Calculated properties

crystal, case, functional, remark, result
rutile titanium(IV) oxide, "Va_Ti-F_O associate, charge -3, atom: Ti with 5 O at 1.78 to 2.10 Å and 1 F at 1.95 Å, 1.9 Å from the defect", PBEsol ΔSCF on r2SCAN geometries, "such values missed their lab check, which had only other elements", Ti 2p core-level shift relative to the perfect crystal -0.09 eV
monoclinic ZrO2(010) between TiN(001) electrodes with 5.5 more O per nm², Ti atom (bonded to 5 N at 1.93 to 2.16 Å and 1 F at 2.45 Å; bonded to the added F; 2.2 Å into the electrode from the electrode's outer plane) at interstitial F (2.4 Å into the electrode from the electrode's outer plane) in a stack, PBEsol ΔSCF on r2SCAN geometries, atoms' shifts narrowly missed their lab check; one small model of the interface; includes a wider rearrangement of the stack; atoms move off their sites, Ti 2p chemical shift relative to the same atom in the absence of the defect -0.21 eV; initial-state Ti 2p binding energy shift relative to the same atom in the defect-free structure -0.20 eV; final-state contribution to the Ti 2p core-level shift relative to the same atom without the defect -0.01 eV
orthorhombic Hf0.5Zr0.5O2 between TiN(111) electrodes, Ti atom (bonded to 4 N at 2.02 to 2.11 Å and 1 O at 2.11 Å; 3.0 Å from the defect's centre; in the electrode's outer plane that the polarization points towards) at a Ti vacancy (in the electrode's outer plane that the polarization points towards) in a stack, r2SCAN ΔSCF, atoms' shifts narrowly missed their lab check; one small model of the interface; atoms move off their sites; the stack's own moments are left out, Ti 2p chemical shift relative to the same atom in the absence of the defect -0.07 eV